Computed values

We ran r2SCAN meta-GGA on LaScGa3 (Cmcm) and found that its Sc quadrupolar coupling magnitude is 11.6 MHz and its highest NQR transition frequency for Sc is 2.48 MHz.

We ran r2SCAN meta-GGA on Mg2Au3Zn (P4/mmm) and found that its Zn quadrupolar coupling magnitude is 0.794 MHz and its highest NQR transition frequency for Zn is 0.238 MHz.

We ran r2SCAN+rVV10 on K2Cu2Te5 (Cmcm) and found that its Cu quadrupolar coupling magnitude is 25.8 MHz and its highest NQR transition frequency for Cu is 13.3 MHz.

We ran r2SCAN+rVV10 on KLaI4 (P2/m) and found that its La quadrupolar coupling magnitude is 44.0 MHz and its highest NQR transition frequency for La is 9.17 MHz.

We ran r2SCAN meta-GGA on ScZr2Ir4Zn (R-3m) and found that its Zr quadrupolar coupling magnitude is 3.04 MHz, its highest NQR transition frequency for Zr is 0.911 MHz, its electric field gradient (EFG) Vzz at zinc nuclei is 0.20 ×10²¹ V/m², its quadrupole asymmetry parameter for zinc is 0.00, its Zn quadrupolar coupling magnitude is 0.579 MHz and its highest NQR transition frequency for Zn is 0.174 MHz.

We ran r2SCAN meta-GGA on ordered Ba0.5Sr0.5Ir (Amm2) and found that its Sr quadrupolar coupling magnitude is 30.7 MHz and its highest NQR transition frequency for Sr is 4.93 MHz.

When Ca2Rh5GaB2 (P4/mbm) is calculated with r2SCAN meta-GGA, the Ga quadrupolar coupling magnitude is 22.7 MHz, the highest NQR transition frequency for Ga is 11.4 MHz, the electric field gradient (EFG) Vzz at boron nuclei is -0.20 ×10²¹ V/m², the quadrupole asymmetry parameter for boron is 0.82, the B quadrupolar coupling magnitude is 0.193 MHz and the highest NQR transition frequency for B is 0.107 MHz.

We ran r2SCAN+U on GaTiV2O6 (R3) and found that its Ti quadrupolar coupling magnitude is 3.74 MHz and its highest NQR transition frequency for Ti is 0.801 MHz.

When Mg2NiWO6 (P21/c) is calculated with r2SCAN+U, the Ni quadrupolar coupling magnitude is 16.5 MHz, the highest NQR transition frequency for Ni is 8.84 MHz, the electric field gradient (EFG) Vzz at tungsten nuclei is 9.76 ×10²¹ V/m² and the quadrupole asymmetry parameter for tungsten is 0.82.

When Pd8ZnSb2 (C2/m) is calculated with r2SCAN meta-GGA, the Sb quadrupolar coupling magnitude is 86.7 MHz and the highest NQR transition frequency for Sb is 25.4 MHz.

We ran r2SCAN meta-GGA on Rh8InSb2 (Immm) and found that its Sb quadrupolar coupling magnitude is 61.7 MHz and its highest NQR transition frequency for Sb is 18.0 MHz.

We ran r2SCAN+U on MnCr2AsO8 (Cmmm) and found that its Cr quadrupolar coupling magnitude is 17.7 MHz, its highest NQR transition frequency for Cr is 9.68 MHz, its electric field gradient (EFG) Vzz at arsenic nuclei is 2.24 ×10²¹ V/m², its quadrupole asymmetry parameter for arsenic is 0.40, its As quadrupolar coupling magnitude is 16.8 MHz and its highest NQR transition frequency for As is 8.63 MHz.

We ran r2SCAN meta-GGA on TaMnSi (P-62m) and found that its Mn quadrupolar coupling magnitude is 7.73 MHz and its highest NQR transition frequency for Mn is 2.32 MHz.

When HfZr5Ga3 (P63/mcm) is calculated with r2SCAN meta-GGA, the Ga quadrupolar coupling magnitude is 6.57 MHz and the highest NQR transition frequency for Ga is 3.59 MHz.

When ScNbPd2Sn2 (Pmn21) is calculated with r2SCAN meta-GGA, the Nb quadrupolar coupling magnitude is 17.6 MHz and the highest NQR transition frequency for Nb is 2.85 MHz.

When BaZnPb (P63/mmc) is calculated with r2SCAN meta-GGA, the Zn quadrupolar coupling magnitude is 23.8 MHz, the highest NQR transition frequency for Zn is 7.15 MHz, the electric field gradient (EFG) Vzz at lead nuclei is -23.2 ×10²¹ V/m² and the quadrupole asymmetry parameter for lead is 0.00.

We ran r2SCAN meta-GGA on ordered BaIn0.5Ga3.5 (P-4m2) and found that its In quadrupolar coupling magnitude is 192 MHz and its highest NQR transition frequency for In is 32.0 MHz.

When ScZn2Al (P4/mmm) is calculated with r2SCAN meta-GGA, the Zn quadrupolar coupling magnitude is 6.60 MHz, the highest NQR transition frequency for Zn is 1.86 MHz, the electric field gradient (EFG) Vzz at aluminum nuclei is 2.14 ×10²¹ V/m², the quadrupole asymmetry parameter for aluminum is 0.00, the Al quadrupolar coupling magnitude is 7.59 MHz and the highest NQR transition frequency for Al is 2.28 MHz.

We ran r2SCAN meta-GGA on CaZn2As2 (P-3m1) and found that its Zn quadrupolar coupling magnitude is 2.92 MHz, its highest NQR transition frequency for Zn is 0.876 MHz, its electric field gradient (EFG) Vzz at arsenic nuclei is -1.42 ×10²¹ V/m², its quadrupole asymmetry parameter for arsenic is 0.00, its As quadrupolar coupling magnitude is 10.7 MHz and its highest NQR transition frequency for As is 5.34 MHz.

When CaCu6Ge2 (P4/mmm) is calculated with r2SCAN meta-GGA, the Ge quadrupolar coupling magnitude is 34.9 MHz and the highest NQR transition frequency for Ge is 5.82 MHz.

We ran r2SCAN meta-GGA on BaPdSi3 (I4mm) and found that its Pd quadrupolar coupling magnitude is 17.7 MHz and its highest NQR transition frequency for Pd is 5.30 MHz.

When TiAuIn (P63/mmc) is calculated with r2SCAN meta-GGA, the In quadrupolar coupling magnitude is 90.2 MHz and the highest NQR transition frequency for In is 15.0 MHz.

We ran r2SCAN meta-GGA on Sc3Zr3NiTe2 (P-62m) and found that its Zr quadrupolar coupling magnitude is 20.2 MHz, its highest NQR transition frequency for Zr is 5.61 MHz, its electric field gradient (EFG) Vzz at nickel nuclei is 4.29 ×10²¹ V/m², its quadrupole asymmetry parameter for nickel is 0.00, its Ni quadrupolar coupling magnitude is 16.8 MHz and its highest NQR transition frequency for Ni is 8.41 MHz.

We ran r2SCAN meta-GGA on BaTa(BF4)F6 (P2/c) and found that its Ta quadrupolar coupling magnitude is 636 MHz and its highest NQR transition frequency for Ta is 136 MHz.